DFT results

r²SCAN predicts that Hf₂ZnIn (space group I4/mmm, no. 139) has a ΔE_f of -0.20 eV/atom.
r²SCAN gives Cs₂TlCa₂F₇ (space group I4/mmm, no. 139) a ΔE_f of -3.40 eV/atom.
r²SCAN predicts that Ru₂GeSb (space group Pmc2₁, no. 26) has a ΔE_f of -0.16 eV/atom.
r²SCAN gives Nd₂(CN₂)S₂ (space group C2/m, no. 12) a ΔE_f of -1.62 eV/atom.
r2SCAN+U predicts that RbLaMnWO₆ (space group P2₁, no. 4) has a ΔE_f of -2.68 eV/atom.
r2SCAN+rVV10 gives CaAg₂SnSe₄ (space group I222, no. 23) a ΔE_f of -0.73 eV/atom.
r²SCAN gives Ni₆IrPd (space group P4/mmm, no. 123) a ΔE_f of 0.02 eV/atom.
r²SCAN predicts that Hf₃Ni₇ (space group P1̄, no. 2) has a ΔE_f of -0.46 eV/atom.
r²SCAN predicts that KBaAmWO₆ (space group F4̄3m, no. 216) has a ΔE_f of -2.79 eV/atom.
r²SCAN predicts that Ta₂WRh (space group P4/mmm, no. 123) has a ΔE_f of -0.30 eV/atom.
r²SCAN predicts that L10 CoPt has a ΔE_f of -0.14 eV/atom.
r2SCAN+rVV10 predicts that Sr₅Bi₂O₂ (space group P4/mmm, no. 123) has a ΔE_f of -1.97 eV/atom.
r2SCAN+U+rVV10 predicts that PbMn5Br12 (space group C2/m) has a ΔE_f of -1.21 eV/atom.
r²SCAN gives La₆PdAg (space group I4/mmm, no. 139) a ΔE_f of -0.25 eV/atom.
r2SCAN+rVV10 gives Rb₃VTe₂S₂ (space group Fmm2, no. 42) a ΔE_f of -1.13 eV/atom.
r2SCAN+U predicts that Li6MnBr8 (space group Fm-3m) has a ΔE_f of -1.64 eV/atom.
r2SCAN+rVV10 gives ordered K₁.₅Li₀.₅UTe₃ (space group C2/m, no. 12) a ΔE_f of -1.19 eV/atom.
r²SCAN predicts that MnCo₃Sb₁₂ (space group R3̄, no. 148) has a ΔE_f of -0.11 eV/atom.
r2SCAN+rVV10 gives C₁₀H₉BrClNO₂ (space group P2₁, no. 4) a ΔE_f of -0.23 eV/atom.
r²SCAN gives La3Ir2Pt2Si4 (space group Immm) a ΔE_f of -1.21 eV/atom.
r²SCAN gives Ta6WRh (space group Pm-3) a ΔE_f of -0.19 eV/atom.
r2SCAN+rVV10 predicts that C₇H₅Cl₂FN₂O₃ (space group P1̄, no. 2) has a ΔE_f of -0.50 eV/atom.
r²SCAN predicts that BaCu₂Ga₂ (space group C2/c, no. 15) has a ΔE_f of -0.31 eV/atom.
r2SCAN+rVV10 predicts that IrTe7Cl7 (space group P-1) has a ΔE_f of -0.58 eV/atom.